{"compound": "gaseous SiMe(NCO)", "system": "name: (isocyanato)(methyl)silicon", "method": "B2GP-PLYP-D3(BJ)//ωB97X-D3(BJ)", "remark": "not checked against measurements", "vertical ionization energy [eV]": 8.62, "adiabatic ionization energy [eV]": 8.20, "vertical electron affinity [eV]": 0.65, "adiabatic electron affinity [eV]": 0.86, "anion vertical detachment energy [eV]": 1.03}
{"compound": "gaseous GeH2", "system": "name: germylene", "method": "CCSD(T)//ωB97X-D3(BJ)", "vertical ionization energy [eV]": 9.56}
{"compound": "gaseous SnOI2", "system": "name: diiodooxotin", "method": "r2SCAN-D4//ωB97X-D3(BJ)", "remark": "not checked against measurements", "vertical ionization energy [eV]": 9.37, "adiabatic ionization energy [eV]": 9.01, "adiabatic electron affinity [eV]": 3.08}
{"compound": "gaseous BHF", "system": "name: fluorohydridoboron", "method": "PBE0-D3(BJ)//ωB97X-D3(BJ)", "remark": "not checked against measurements", "vertical ionization energy [eV]": 9.37, "vertical electron affinity [eV]": -0.11, "adiabatic electron affinity [eV]": 0.18, "anion vertical detachment energy [eV]": 0.49}